First-principles data

F_S in free-standing monolayer 1T-PtS2; HSE06 (remark: a hybrid suits the metal reservoir poorly; not checked against measurements); formation energy of the neutral defect, referenced to F2 gas and α-S -0.55 eV
OH adsorbed on Si(100)-(2×1), with one OH and one H on each dimer, and every OH on the same side of the row, non-dissociative adsorption, θ = 0.85 nm⁻²; ωB97M-V//r2SCAN+rVV10 (remark: not checked against measurements; at best metastable, as a reacted form is lower in r2SCAN+rVV10; a bond of the surface opens); adsorption energy (negative if bound) -2.67 eV
polar o-phase (Pca21) Hf0.5Zr0.5O2 (110) film with 8 layers of metal ions and vacuum on both sides, P ∥ c, alt. Hf/Zr planes, O swapped for NH on both sides, 3 per side per 37 Å²; HSE06 on r2SCAN+rVV10 geometries (remark: this method missed its lab check; sensitive to the arrangement of H; the k-mesh can miss a band edge); ionization energy from the bulk VBM averaged over both surfaces 6.87 eV
chlorine transfer from adsorbed SiHCl3 to the Si-terminated HfSi(210) surface (b < c < a setting) to form adsorbed SiHCl2; harmonic transition-state theory on r2SCAN+rVV10//rev-vdW-DF2 (remark: the same calculation in rev-vdW-DF2 missed its lab check on barriers; the barrier may be too low, as DFT didn't follow the whole path; it probably has a faster way to split); lg(k_fwd/s⁻¹) at 200 °C 10.6; lg(k_fwd/s⁻¹) at 300 °C 10.9; lg(k_fwd/s⁻¹) at 400 °C 11.1; log10 of the site-normalized backward rate constant in s⁻¹ at unit coverages, 300 °C 2.9; log10 of the probability of reaction per surface impingement from the gas at 300 °C 0.0
initially bare ZrO2(-111) (monoclinic phase), 6.8 O/nm² exchanged, 2 Br in for every O out, A = 1.33 nm² per surface cell; r2SCAN+rVV10 (remark: a rebuilt layer, which a real surface needn't reach; from a provisional projection); ⟨ICOHP⟩ of Br–Zr bonds, added Br bound to 2 Zr -2.87 eV; mean Br-Zr bond order (ICOBI) for added Br bonded to 2 Zr 0.52
the reaction Ti(CH3)CpCl2* + H* → TiCpCl2* + CH4* on Al-terminated Al3Ti(110); RPBE//rev-vdW-DF2 (remark: this method puts whole depositions too far uphill); ΔE of reaction with adsorbates at infinite separation -1.77 eV
rock-salt Al0.75Sc0.25N doped with 2.08 at.% Gd (cation basis), stress-free, Al35Sc12GdN48 SQS supercell, one configuration; LDA (remark: the same calculation in r2SCAN+rVV10 missed its lab check); ΔE vs. wurtzite (B4) 79.7 meV per formula unit
low-density a-InGaZnO4 (ρ = 5.24 g/cm³), Ga atom (bonded to 4 O; 3.71 Å from the defect) at an O vacancy holding one H (charge +1; as H on metal; the missing O was bonded to 2 Ga and 2 Zn; nearest metals Ga at 1.8 Å, Ga at 1.9 Å, Zn at 2.6 Å, Zn at 3.3 Å and Zn at 3.6 Å); HSE06 on r2SCAN geometries (remark: such values missed their lab check; a learned potential made the glass); C_Q (e²qQ/h) of ⁷¹Ga -12.3 MHz
gas-phase reaction LaCp2F → LaCp2 + F; PBE0-D3(BJ); interatomic distance from lanthanum to the fluorine atom of the leaving ligand in the reactant 2.117 Å; total bond order to the leaving ligand (Wiberg-Mayer analysis) 0.86; relaxed force constant of the cleaved bond, before cleavage 232 N/m; sum of Bader atomic charges over the leaving ligand in the reactant -0.77 e; De to unrelaxed fragments 642 kJ mol⁻¹
bare (0001) face of ruthenium, reaction phenol → OPh* + H* (by O-H scission), lateral cell area 1.01 nm², under 10 Pa of gas; transition-state theory on r2SCAN+rVV10 (remark: this method missed its lab check on sticking probabilities); log10 of the site-normalized net reaction rate in s⁻¹ at 150 °C, with competing channels neglected 4.4; log10 of the site-normalized net reaction rate in s⁻¹ at 250 °C, with competing channels neglected 4.4; log10 of the site-normalized net reaction rate in s⁻¹ at 350 °C, with competing channels neglected 4.3; log10 of the site-normalized net reaction rate in s⁻¹ at 450 °C, with competing channels neglected 4.3
an isolated pair of neutral O and Cu atoms, lowest electronic state found, relative to the separate atoms; scalar-relativistic PBE0 (remark: not checked against measurements); potential energy of interaction with the atoms 1.5 Å apart -2.036 eV
Li2AgPb in F-43m, #216, at the r2SCAN equilibrium geometry; r2SCAN with spin–orbit coupling + Boltzmann transport with a constant mean free path (remark: the same calculation in r2SCAN missed its lab check); low-field Hall coefficient R0 at T = 295 K 3.03 ×10⁻¹⁰ m³/C
a-InGaO (In:Ga = 1:1), O atom (bonded to 2 In and 1 Ga; 3.08 Å from the defect) at an O vacancy holding one H (charge +1; as H on metal; the missing O was bonded to 1 In and 3 Ga; nearest metals Ga at 1.8 Å, In at 2.0 Å, Ga at 2.5 Å, Ga at 2.7 Å and Ga at 3.0 Å); r²SCAN (remark: such values missed their lab check; a learned potential made the glass); ¹⁷O QCC (C_Q) 6.14 MHz; electric-field-gradient (EFG) asymmetry η 0.44
initially clean anatase TiO2(101) after adsorption of 3.4 HBr/nm², A = 1.16 nm² per surface cell; r2SCAN+rVV10; mean net atomic charge (Bader) of added H with 1 O neighbours 0.63 e; mean length of the H-O bonds formed by added H with O coordination number 1 0.968 Å
splitting of surface-bound Si2H6 into 2 surface-bound SiH3 fragments on silicon-terminated NiSi2(111); RPBE//rev-vdW-DF2 (remark: a lower path, on which other bonds change too, may exist); Ea,app (from the gas-phase reactant) 1.27 eV
4H-SiC in P63mc, #186, P substitutional on Si complexed with an interstitial H atom (P_Si–H_i), 4H polytype, charge 0, on the Si site with 4 C at 1.89 to 1.90 Å, atom: P with 1 H at 1.58 Å and 4 C at 1.84 to 1.98 Å, part of the defect; r²SCAN; QTAIM atomic charge of P in the ground state 2.11 e
freestanding HfO2 membrane with (100) faces and 5 cation layers, derived from the antipolar orthorhombic Pbca polymorph, 10.0 x 5.2 x 5.0 Å reference cell for hkl, uncovered surfaces; r2SCAN+rVV10 (remark: not checked against measurements); average bond distance in metal layer 1 counting from the face with the higher vacuum energy 2.075 Å; average bond distance in metal layer 2 counting from the face with the higher vacuum energy 2.129 Å; average bond distance in metal layer 3 counting from the face with the higher vacuum energy 2.133 Å; average bond distance in metal layer 4 counting from the face with the higher vacuum energy 2.137 Å; average bond distance in metal layer 5 counting from the face with the higher vacuum energy 2.056 Å
elementary step AlBrI* → AlI* + Br* at the Al/Sc-terminated (111) surface of Al3Sc; optB88-vdW//rev-vdW-DF2 (remark: this method puts whole depositions too far uphill); ΔE of reaction with adsorbates at infinite separation -0.10 eV
amorphous In-Ga-Zn oxide (In:Ga:Zn = 4:2:3), O atom (bonded to 2 In and 1 Zn; 3.25 Å from the defect) at interstitial H (charge -1; as H on metal; nearest metals Ga at 1.6 Å, Zn at 2.0 Å, In at 2.7 Å, Zn at 3.0 Å and Zn at 3.3 Å); HSE06 on r2SCAN geometries (remark: such values missed their lab check; a learned potential made the glass; usually not the lowest form at this charge); ¹⁷O QCC (C_Q) -5.95 MHz
L12 NbZn3 in Pm-3m; r²SCAN (remark: not checked against measurements); Fermi surface area (both spin channels included) 20.4 Å⁻²; average Fermi velocity 6.50 ×10⁵ m/s; DOS at EF 0.321 states/(eV atom)
SiOH* → OH* + Si* on the (110) face of Mo3Si terminated by Si; RPBE//rev-vdW-DF2; activation barrier relative to the adsorbed reactant 0.57 eV
CuAu-I ordered InGaAs2 in P-4m2, #115, Si substitutional on In complexed with a vacant Ga site (SiIn–VGa), atomically ordered alloy, global-minimum geometry for each charge state q; HSE06 (remark: not checked against measurements); ε(-1/-2) − E_VBM at ΔV/V = -1.5% (hydrostatic) 0.368 eV; ε(-1/-2) − E_VBM at ΔV/V = +1.5% (hydrostatic) 0.391 eV; (-1/-2) charge transition level above the VBM at -2% biaxial strain in the (001) plane 0.275 eV; (-1/-2) charge transition level above the VBM at +2% biaxial strain in the (001) plane 0.441 eV; Fermi level above EV at which the stable charge state changes between -1 and -2, for the lowest-energy defect orientation at -1% strain under uniaxial stress along [100], indexed on the tetragonal cell 0.321 eV; Fermi level above EV at which the stable charge state changes between -1 and -2, for the lowest-energy defect orientation at +1% strain under uniaxial stress along [100], indexed on the tetragonal cell 0.371 eV
LiSrGe2 in Pnma, #62, r2SCAN-optimized geometry with lattice parameters b < a < c; PBEsol + Boltzmann transport with a constant mean free path (remark: not checked against measurements); three-axis average of the transverse orbital MR at a field-mean free path product of 100 T nm 0.79 %; three-axis average of the transverse orbital MR at a field-mean free path product of 1000 T nm 37 %; three-axis-averaged longitudinal orbital magnetoresistance at Bλ = 100 T·nm 0.42 %; three-axis-averaged longitudinal orbital magnetoresistance at Bλ = 1000 T·nm 13 %
interstitial O2 in amorphous Ga-Zn-O (Ga:Zn = 1:5), charge 0, as a triplet O2 molecule, with O bonded to Zn at 2.40 Å, and O bonded to no metal; r²SCAN (remark: a learned potential made the glass); O–O bond distance 1.219 Å; ω_max of the defect (harmonic, host fixed) 1467 cm-1; mean q_Bader of that O -0.09 e
gas-phase dissociative ionization e⁻ + InCl(NMe3) → In(NMe3) + Cl⁺ + 2 e⁻; r2SCAN-D4//ωB97X-D3(BJ) (remark: not checked against measurements); thermochemical threshold at 0 K 17.64 eV
cubic SrTiO3 in Pm-3m, Hf on Ti's site; r²SCAN; shortest Hf–O separation, defect charge 0 2.02 Å; displacement of Hf from the lattice site in charge state 0 0.01 Å
Rh(111) with adsorbed CH3CH2CH2CH2; rev-vdW-DF2 (remark: this method missed its lab check); formation energy referenced to gas-phase CH4 and H2 1.97 eV
ion-pair production in the gas phase (e + IrHCl2 → IrHCl⁺ + Cl⁻ + e); PBE0-D3(BJ)//ωB97X-D3(BJ) (remark: not checked against measurements); thermochemical threshold at 0 K 9.31 eV
Mo(110) with adsorbed BN; rev-vdW-DF2; shortest B-Mo distance (adsorbate B, surface Mo) 2.17 Å; shortest N-Mo distance (adsorbate N, surface Mo) 2.03 Å; d_B–N of the adsorbed species 1.38 Å
polar Pca2₁ phase of Hf0.5Zr0.5O2 doped with N on 3.12% of anion sites and compensated by vacancies on 1.56% of O sites, stress-free, one SQS (Hf16Zr16O61N2), homogeneous switching, polar layers become spacers and spacers become polar; LDA (remark: not checked against measurements); activation barrier for ferroelectric switching 63.3 meV per formula unit; energy offset of the reversed-polarization state from the starting state, without dopant migration 36.9 meV per formula unit; ½ΔP on switching, c-axis component 54.2 μC/cm²
ilmenite polymorph of PbZrO3, at zero stress; r2SCAN+rVV10 (remark: not checked against measurements; the ilmenite-type cell's phonons weren't tested); relative phase energy E − E(perovskite) 314.1 meV per formula unit
W adatom on a free-standing 1T-PtS2 monolayer containing a single top-layer S vacancy, adsorbed state for incidence from below; r2SCAN+rVV10 (remark: this method missed its lab check); vertical displacement from the sheet midplane, upward positive -2.08 Å